1. Co$_2$Pd$_5$Pt$_2$Sn (Cmmm): r2SCAN meta-GGA cell volume per atom 15 Å³ per atom
2. Mg2Sb2O7 (Fd-3m): r2SCAN meta-GGA cell volume per atom 12 Å³ per atom